crystal	symmetry	method	remark	ΔH$_{f}$ [eV atom⁻¹]	experiment
Cd2Zn2SeTe3	R3m	LDA	-	-0.31	-
AlInCdSe$_{3}$Te	No. 1	MACE-MPA-0 (machine-learned potential)	-	-0.64	-
PtHfSi	No. 186	PET-OMat-S (machine-learned potential)	-	-1.00	-
VTiCSi	No. 164	optB88-vdW	-	-0.69	-
Ag2HgSiS2Te2	Fmm2	HSE06	-	-0.29	-
TaPt2Se5Te	Cm	r2SCAN+D3(BJ)-ATM	-	-0.50	-
PdNi3Si4	Amm2	vdW-DF-cx	doubtful: it includes the strain energy of another functional's geometry	-0.48	-
SnZrMg$_{4}$O$_{8}$	No. 10	PBEsol	-	-2.64	-
Ga$_{2}$Ti$_{4}$CN	No. 164	HSE06	doubtful: it includes the strain energy of another functional's geometry	-1.10	-
NaAlSnO4	I-4	LDA	-	-2.36	-
Ag$_{2}$Pt$_{3}$PdS$_{6}$	No. 12	HSE06	-	-0.43	-
LaC$_{8}$	No. 191	RPA@r2SCAN	-	-0.01	-
Rb$_{2}$SF$_{4}$Cl$_{2}$	No. 87	PBEsol	-	-1.81	-
Cu$_{6}$PdRh	No. 123	HSE06	doubtful: it includes the strain energy of another functional's geometry	-0.05	-
MgPtPdAl	F-43m	PBEsol	-	-0.89	-
Zn$_{2}$ScSbS$_{5}$O	No. 1	LDA	doubtful: it includes the strain energy of another functional's geometry	-1.04	-
Li$_{2}$NaP	No. 225	LDA	doubtful: it includes the strain energy of another functional's geometry	-0.60	-
ordered Mg$_{0.75}$Zn$_{1.25}$Ge	No. 215	PET-OMAD-S (machine-learned potential)	-	-0.06	-
Ti$_{2}$CaO$_{5}$	No. 5	r2SCAN	-	-3.37	-
Cs2KAg3C6	C2/m	r2SCAN+rVV10	doubtful: it includes the strain energy of another functional's geometry	0.33	-
Pt$_{2}$NbMg	No. 123	PBEsol	-	-0.76	-
RuSi	No. 63	r2SCAN-L	-	-0.03	RuSi (phase not stated): formation enthalpy -67 kJ/mol (298 K)
Al$_{6}$Ge$_{5}$	No. 167	MACE-MPA-0 (machine-learned potential)	-	0.07	-
ordered Zr$_{0.25}$Ti$_{0.75}$N	No. 139	PET-MAD-S 1.6 (machine-learned potential)	-	-1.93	-